crystal & space group & case & functional & remark & result \\
\hline
amorphous oxide of In and Zn in the atomic ratio 5:1 & - & O atom (bonded to 3 In; 3.80 Å from the defect) at an O vacancy (charge 0; the missing O was bonded to 3 In; nearest metals In at 1.8 Å, In at 1.9 Å, In at 2.4 Å, Zn at 3.0 Å and In at 3.8 Å) & LAK on r2SCAN geometries & such values missed their lab check; a learned potential made the glass & quadrupole coupling C_Q of ¹⁷O 2.56 MHz \\
hexagonal Ru & P6$_3$/mmc, hexagonal & F-N pair (F off-centre on a vacant Ru site and interstitial N), 96-site supercell, 3.54 Å apart, sharing no host neighbours, F beside 3 Ru, N beside 6 Ru & r2SCAN & - & shortest N-Ru distance 1.97 Å \\
the gas-phase ligand exchange MoH2Cl2 + SiH4 → MoH3Cl + SiH3Cl & - & - & CCSD(T)//ωB97X-D3(BJ) & not checked against measurements & reaction enthalpy at 298 K 70.6 kJ/mol \\
amorphous In-Ga-Zn oxide (In:Ga:Zn = 3:2:1) & - & O atom (bonded to 3 In and 1 Ga at 1.88 to 2.53 Å), defect-free, quenched sample 4 & r2SCAN & such values missed their lab check; a learned potential made the glass & quadrupole coupling C_Q of ¹⁷O 2.06 MHz; field-gradient asymmetry η 0.88 \\